lutetium–lead neutral-atom pair in isolation, b = 0 trajectory on the lowest electronic state found, as a function of relative translational energy by scalar-relativistic r2SCAN (remark: not checked against measurements) -> turning-point distance for a collision energy of 300 eV 1.021 Å, turning-point distance for a collision energy of 1000 eV 0.777 Å, turning-point distance for a collision energy of 3000 eV 0.587 Å